First-principles data

formula & symmetry & theory & cell volume per atom [Å3/atom] \\
\hline
YCd$_{4}$ & No. 51 & PET-OMat-S (machine-learned potential) & 24 \\